Computed values

Calculations on an O atom (neighbours Ga at 1.81 Å (which has 4 O), Ga at 1.91 Å (6 O), In at 2.23 Å (6 O); H at 2.10 Å; 2.1 Å from the defect) at interstitial H (charge 0; as H on metal; nearest metals Zn at 1.7 Å, Ga at 2.2 Å, Ga at 2.7 Å, In at 2.9 Å and Zn at 3.2 Å) in melt-quenched amorphous InGaZnO4 (quench rate 3 K/ps) with HSE06 on r2SCAN geometries (remark: a learned potential made the glass; this form is never the stable one in HSE06) yield a net s spin on the atom (in its PAW sphere) of 0.005 electrons and a net p spin on the atom (in its PAW sphere) of 0.105 electrons.
With rev-vdW-DF2, we obtain for an adlayer of AlCl on Rh(111) (1.01 nm² cell) (remark: lies above a mixture of thinner and denser layers in rev-vdW-DF2) a work function (3.0 per nm²) of 6.07 eV, a mean Bader charge per adsorbate (3.0 per nm²) of 1.16 e, a work function (4.0 per nm²) of 6.17 eV, a mean Bader charge per adsorbate (4.0 per nm²) of 1.18 e, a work function (5.0 per nm²) of 6.22 eV and a mean Bader charge per adsorbate (5.0 per nm²) of 1.18 e.
Calculations on the carbon interstitial (C_i) in the vicinity of the SiO2–4H-SiC(1-100) interface (3.9 Å into the 4H-SiC from interface 1, bonded to 1 C + 2 Si at charge +2, bonded to 1 C + 3 Si at charge -2) with DFT-HSE06 (remark: one site in one model) yield a net spin moment (charge state +1) of 1 μB, a length of the C atom's shortest bond, to C (charge state +1) of 1.309 Å, an intrinsic atomic orbital (IAO) charge of the C atom (charge state +1) of -0.45 e and a largest Hirshfeld spin of one atom, on C (charge state +1) of 0.30 μB.
Calculations on a free-standing (010) film of 6 cation layers cut from antipolar orthorhombic (Pbca) Hf0.5Zr0.5O2 (indexed on a 10.0 × 5.2 × 5.1 Å cell, Hf and Zr in alternate planes, with 2 H2O taken up on each face per 51 Å² cell) with r2SCAN on r2SCAN+rVV10 geometries (remark: not checked against measurements; sensitive to the arrangement of H) yield a magnitude of the difference between its faces' vacuum levels of 0.26 eV.
With r2SCAN with HSE06 band edges, we obtain for Cr on Al's site in MgAl2O4 spinel (space group Fd-3m) (in the growth that favours it most, with chemical potentials relative to the elements of 0 eV for Cr and -2.11 eV for Al) (remark: a lower state may be missing; the defect may not keep this charge in a larger cell; an unsure finite-size correction; not checked against measurements) a formation energy with Fermi level at valence band top (charge +3) of -1.97 eV.
With DFT-r2SCAN, we obtain for an O atom (bonded to 1 Ga and 3 Zn; 3.03 Å from the defect) at an O vacancy (charge +2; the missing O was bonded to 1 Ga and 3 Zn; nearest metals Zn at 2.0 Å, Zn at 2.5 Å, Zn at 2.7 Å, Ga at 2.8 Å and Ga at 3.1 Å) in amorphous In-Ga-Zn oxide (In:Ga:Zn = 1:3:6) (remark: not checked against measurements; a learned potential made the glass; includes a lasting rearrangement of the glass; without the cell's charged background, about 0.2 eV higher per unit of positive charge; with the core hole its sign may differ) an initial-state O 1s binding-energy shift (relative to its element's mean in the defect-free film) of 0.60 eV and an initial-state O 1s binding-energy shift (relative to the same atom without the defect) of 0.31 eV.
With HSE06 on r2SCAN geometries, we obtain for an O atom (bonded to 2 In and 1 Ga; 3.08 Å from the defect) at an O vacancy holding two H (charge +2; as one H on metal and a hydroxyl; the missing O was bonded to 2 In, 1 Ga and 1 Zn; nearest metals Ga at 1.9 Å, Zn at 2.4 Å, In at 2.7 Å, In at 3.0 Å and In at 3.7 Å) in amorphous oxide with a metal composition of In:Ga:Zn = 3:2:1 (remark: such values missed their lab check; a learned potential made the glass) a quadrupole coupling C_Q of ¹⁷O of 5.57 MHz.
With scalar-relativistic CCSD(T), we obtain for an isolated pair of neutral Br and I atoms (lowest electronic state found, classical scattering by the repulsive part of the potential, by centre-of-mass energy) (remark: not checked against measurements) a momentum-transfer cross section (at 100 eV) of 5.35 Å² and a momentum-transfer cross section (at 300 eV) of 3.31 Å².
Calculations on I/C54-TiSi2(111) (Si-terminated, 8.8 preadsorbed Si/nm²) (1.36 nm² surface supercell) with optB88-vdW//rev-vdW-DF2 (remark: the same calculation in rev-vdW-DF2 missed its lab check on clean surfaces) yield an adsorption energy (negative if bound) of -2.24 eV and a change in adsorption energy from the clean surface (positive if weaker) of 0.20 eV.
Calculations on isolated Co atom on defective free-standing ML InSe (one V_Se, upper face) (at the saddle point for penetration through the sheet) with r2SCAN+rVV10 yield a height above the sheet's mid-plane of -1.68 Å, a Bader charge of Co of 0.30 e, a Hirshfeld moment of Co of 1.55 μB, a net spin moment of 1 μB, a shortest Co-Se distance of 2.50 Å and a shortest Co-In distance of 2.56 Å.
With PBEsol ΔSCF on r2SCAN+rVV10 geometries, we obtain for a Cl atom (in AlCl2; bonded to Al) of reacted AlCl3 (split into AlCl2 (on O and Zr) and Cl (on Zr)) on clean (-111)-oriented monoclinic ZrO2 surface (adsorption density 0.75 nm⁻²) (remark: its lab check passed, but had no case like this; other products may be lower) a core-level Cl 2p3/2 binding energy (from the vacuum level of the adsorbate-free surface, calibrated to one measured line) of 203.86 eV.
With r2SCAN+rVV10, we obtain for a single cobalt adatom on the bare NiSi(010) surface indexed in the Pnma setting with b as the smallest lattice parameter (remark: this method missed its lab check on barriers; functionals disagree on its spin; the thin slab distorts; the surface is metastable, as it has a lower form) a hopping diffusion barrier in the easiest direction of 1.202 eV and a hopping diffusion barrier in the second easiest direction of 1.983 eV.
Calculations on Be and Zr co-doped wurtzite AlN (8.33% and 8.33% of cation sites, respectively) (stress-free, Al40Be4Zr4N48 SQS supercell, one configuration) with DFT-HSE06 yield a static permittivity perpendicular to c (at fixed strain) of 8.95 and a static permittivity along c (at fixed strain) of 13.49.
Calculations on an isolated [111] wire in vacuum, 0.47 nm in diameter, of molybdenum (space group Im-3m) (3-atom repeat unit) with DFT-r2SCAN yield a share of the bulk's bonds lost in the ideal cut (bonds of up to 3.28 Å) of 57 % and a share of undercoordinated atoms in the ideal cut of 100 %.
Calculations on P substituting for one Al atom at a depth of 4.2 Å in Al/Ni-terminated NiAl(110) with BEEF-vdW on rescaled rev-vdW-DF2 geometries (remark: the same calculation in rev-vdW-DF2 missed its lab check on pure metals) yield a substitution energy (P taken from gaseous PH3 minus 3/2 H2, Al returned to solid Al) of 1.07 eV.
Calculations on HfO2:Al (tetragonal P42/nmc, 6.25 cat.% Al, compensating V_O at 1.56% of O sites, dopants sequentially filling adjacent cation planes ⊥ polar-phase c axis) (Hf30Al2O63 cell at its equilibrium lattice parameters) with DFT (LDA) (remark: the same calculation in r2SCAN+rVV10 missed its lab check; the tetragonal cell is distorted, and is tetragonal only on average) yield an energy relative to the polar Pca21 phase of 16.4 meV per formula unit.
Calculations on Cu on Zn's site next to N on O's site in wurtzite ZnO (space group P63mc) (charge 0, spin 1, about C1 symmetry, nucleus: O with 4 Zn at 1.98 to 1.99 Å, 3.75 Å from the atom with the most spin) with DFT-HSE06 yield an isotropic ¹⁷O hyperfine coupling a of -3.96 MHz, an axial ¹⁷O hyperfine coupling b (A∥ = a + 2b) of -2.80 MHz, a quadrupole coupling eQVzz/h of ¹⁷O of -0.52 MHz, a field-gradient asymmetry η of 0.60, a net spin on the atom (in its Voronoi cell) of 0.030 electrons and a net s spin on the atom (in its PAW sphere) of 0.001 electrons.
Calculations on CH3Cl/t-MoSi2(112) (Si-terminated) with optB88-vdW//rev-vdW-DF2 (remark: the same calculation in rev-vdW-DF2 missed its lab check) yield an adsorption energy (negative if bound) of -0.40 eV and a formation energy (against CH4(g), HCl(g) and H2(g)) of 0.42 eV.
With CCSD(T)//ωB97X-D3(BJ), we obtain for the bimolecular gas-phase O-transfer step from MoO3 + CO to MoO2 + CO2 (remark: the same calculation in ωB97M-V missed its lab check on transition metals' reaction enthalpies) a reaction enthalpy at 298 K of 53.6 kJ/mol.
Calculations on the aqueous oxidation of the Si-Si bond of SiH(OH)-SiH2 in the ring SiH(OH)(SiH2)3 (a cluster model of amorphous silicon) by peracetic acid (3 further explicit waters, etchant at 1 mol/L, multistep oxidation) with LC-ωPBE-D3(BJ)/SMD//B3LYP-D4 (remark: this method missed its lab check) yield a Gibbs energy of the reactant complex relative to the separated reactants (25 °C) of 18.6 kJ/mol, a Gibbs energy of the intermediate relative to the separated reactants (adduct, 25 °C) of 69.7 kJ/mol, a Gibbs energy of the second transition state relative to the separated reactants (Si-O forms, Si-Si breaks and O-O breaks, 25 °C) of 85.9 kJ/mol and a Gibbs energy of the product complex relative to the separated reactants (25 °C) of -535.0 kJ/mol.
With r2SCAN+rVV10, we obtain for the etch step *GaF3 + HF(g) → *GaF3-F + H (on 1 O) (HF splitting its H-F bond) on fluorinated β-Ga2O3(010), with 2.9 terminal F and 8.7 bridging F per nm² (1.37 nm² supercell) (remark: not checked against measurements; the surface is metastable, as it has a lower form) an activation barrier (from the adsorbed state) of 1.09 eV, a transition-state energy (relative to the separated reactants) of -0.30 eV and a reverse barrier of 0.66 eV.
With CCSD(T)//ωB97X-D3(BJ), we obtain for the gas-phase dissociative electron attachment e⁻ + AlMe(OAc) → AlMe + OAc⁻ (remark: not checked against measurements) a thermochemical threshold energy at 0 K of 0.98 eV.
With r2SCAN+rVV10, we obtain for a neutral N atom on Si's site in H-terminated Si(001)-(2×1) (2.36 nm² surface cell) a mean length of the N atom's bonds to the host (in the ninth atomic layer) of 1.85 Å and a mean length of the N atom's bonds to the host (in the top atomic layer, without that site's H) of 1.81 Å.
With LAK on r2SCAN geometries, we obtain for an O atom (bonded to 3 Ga; to 1 In and 2 Ga without the defect; 3.14 Å from the defect) at interstitial H (charge -1; as a hydroxyl; nearest metals Ga at 2.4 Å, In at 2.7 Å, In at 2.8 Å, In at 2.8 Å and In at 3.2 Å) in non-crystalline In-Ga oxide of metal composition In:Ga = 2:1 (remark: such values missed their lab check; a learned potential made the glass; it may ionize in a larger cell; metals trap two of the electrons, and in HSE06 such forms are almost never as stable as charge +1) a quadrupole coupling C_Q of ¹⁷O of 4.95 MHz.